Computed values

A two-dimensional (2D) nanosheet of MoSeTe was studied in PBEsol, where its unit-cell edge length a equals 3.380 Å, its mean nearest-neighbour distance equals 2.586 Å and its thickness excluding van der Waals radii equals 3.474 Å.

Within PBE, Dy2Co3NiGe4 (dysprosium cobalt nickel germanide) (#115) is found to have a unit-cell edge length a of 3.976 Å and a lattice parameter c of 10.07 Å.

Ti2TaVGe2Si6 (#5) (-1% uniaxial strain along [010]) was studied in PBEsol, where its unit-cell edge length a equals 8.564 Å, its b equals 8.150 Å, its lattice parameter c equals 4.770 Å, its density ρ equals 6.398 g cm⁻³, its mean nearest-neighbour distance equals 2.524 Å and its shortest Si–neighbor distance in the first coordination shell equals 2.491 Å.

A two-dimensional (2D) nanosheet of SnZnSSe was studied in PBEsol, where its unit-cell edge length a equals 3.925 Å, its b equals 4.589 Å, its mean nearest-neighbour distance equals 2.402 Å, its thickness excluding van der Waals radii equals 2.616 Å, its shortest S–neighbor distance in the first coordination shell equals 2.279 Å and its distance from S to its farthest first-shell neighbor equals 2.279 Å.

Within PBE, HfO2 (Pca21) is found to have a unit-cell edge length a of 5.288 Å, a b of 5.069 Å, a lattice parameter c of 5.100 Å, a density ρ of 10.23 g cm⁻³, a mean nearest-neighbour distance of 2.076 Å and a shortest Hf–neighbor distance in the first coordination shell of 2.048 Å. When HfO2 (phase not stated) is measured, the density is 10.108 g/cm³ (X-ray diffraction).

Within rev-vdW-DF2, ordered W0.5Mo0.5Te2 (#164) (-0.8% biaxial strain in the (0001) plane) is found to have a unit-cell edge length a of 3.507 Å, a lattice parameter c of 28.29 Å, a density ρ of 8.712 g cm⁻³, a mean nearest-neighbour distance of 2.729 Å, a shortest W–neighbor distance in the first coordination shell of 2.732 Å and a distance from W to its farthest first-shell neighbor of 2.732 Å.

the Au-In compound Au2In (#194) was studied in PBE, where its unit-cell edge length a equals 4.833 Å, its lattice parameter c equals 5.844 Å, its density ρ equals 14.29 g cm⁻³ and its mean nearest-neighbour distance equals 2.834 Å.

Within PBE, Fe2PtNi (P2/m) (-1.5% uniaxial strain along [010]) is found to have a unit-cell edge length a of 4.500 Å, a b of 2.623 Å, a lattice parameter c of 4.555 Å, a density ρ of 11.94 g cm⁻³, a mean nearest-neighbour distance of 2.604 Å and a shortest Ni–neighbor distance in the first coordination shell of 2.604 Å.